Calculated properties

According to GGA-PBEsol, Sc2MnFeSi2 in P-4m2, #115 has a D(E) averaged from about 0.2 eV below to about 0.2 eV above EF of 0.916 states/eV per atom, a spin polarization ratio near the Fermi energy of -33.33 % and a largest atomic spin magnetic moment of 2.005 μB.